First-principles data

Formula & Space group & Theory & Remark & Result \\
\hline
TaRhCu4 & F-43m & DFT (PBEsol) & - & Poisson's ratio (Hill average) 0.316 \\
SbH4Br & P4/nmm & HSE06+D3 & - & Poisson's ratio (Hill average) 0.281 \\
Fe6Pd8CoNi & Cmmm & DFT (PBEsol) & - & Poisson's ratio (Hill average) 0.302; longitudinal speed of sound in a polycrystal 5.561 km/s; transverse speed of sound in a polycrystal 2.961 km/s; elastic Debye temperature 418.0 K \\
Y4Ir7Ge6 & Im-3m & DFT (PBEsol) & - & Poisson's ratio (Hill average) 0.247 \\
cubic Zr3Pt intermetallic & Pm-3n, cubic & PET-OMAD-S (machine-learned potential) & - & Poisson's ratio (Hill average) 0.335; longitudinal speed of sound in a polycrystal 4.391 km/s; transverse speed of sound in a polycrystal 2.186 km/s; elastic Debye temperature 271.6 K \\
orthorhombic Fe6In2Sn3Pb intermetallic & Imm2, orthorhombic & DFT (r2SCAN) & not the ground state & Poisson's ratio (Hill average) 0.236; longitudinal speed of sound in a polycrystal 4.228 km/s; transverse speed of sound in a polycrystal 2.485 km/s; elastic Debye temperature 309.5 K \\
cubic barium tantalum oxide BaTaO3 & Pm-3m, cubic & DFT (PBEsol) & - & Poisson's ratio (Hill average) 0.289; longitudinal speed of sound in a polycrystal 6.023 km/s; transverse speed of sound in a polycrystal 3.283 km/s; elastic Debye temperature 457.8 K \\
KAg3ZrSe4 & P-43m & DFT (r2SCAN) & - & Poisson's ratio (Hill average) 0.446 \\
K2MnH6 & Fm-3m & DFT (PBEsol) & - & Poisson's ratio (Hill average) 0.266; longitudinal speed of sound in a polycrystal 4.017 km/s; transverse speed of sound in a polycrystal 2.267 km/s; elastic Debye temperature 307.2 K \\
MgRh3B & Pm-3m & hybrid DFT (HSE06) & - & Poisson's ratio (Hill average) 0.260 \\
orthorhombic Nb2MnFe2Al intermetallic & Cmcm, orthorhombic & DFT (r2SCAN) & - & Poisson's ratio (Hill average) 0.246; longitudinal speed of sound in a polycrystal 6.492 km/s; transverse speed of sound in a polycrystal 3.770 km/s; elastic Debye temperature 518.2 K \\
cubic Sr8N4O & F-43m, cubic & vdW-DF-cx & - & Poisson's ratio (Hill average) 0.338; longitudinal speed of sound in a polycrystal 4.155 km/s; transverse speed of sound in a polycrystal 2.055 km/s; elastic Debye temperature 236.2 K \\
NaCl-type MgSe & - & hybrid DFT (HSE06) & - & Poisson's ratio (Hill average) 0.221; longitudinal speed of sound in a polycrystal 5.496 km/s; transverse speed of sound in a polycrystal 3.289 km/s; elastic Debye temperature 396.5 K \\
Fe2Co7Si3 & Immm & DFT (r2SCAN) & - & Poisson's ratio (Hill average) 0.286; longitudinal speed of sound in a polycrystal 7.104 km/s; transverse speed of sound in a polycrystal 3.887 km/s; elastic Debye temperature 584.2 K \\
cubic barium uranium nickel oxide Ba2UNiO6 & Fm-3m, cubic & DFT (r2SCAN) & - & Poisson's ratio (Hill average) 0.299; longitudinal speed of sound in a polycrystal 5.161 km/s; transverse speed of sound in a polycrystal 2.764 km/s; elastic Debye temperature 377.3 K \\
cubic hafnium zirconium nitride Hf3ZrN & Pm-3m, cubic & HISS & - & Poisson's ratio (Hill average) 0.264; longitudinal speed of sound in a polycrystal 4.789 km/s; transverse speed of sound in a polycrystal 2.711 km/s; elastic Debye temperature 339.6 K \\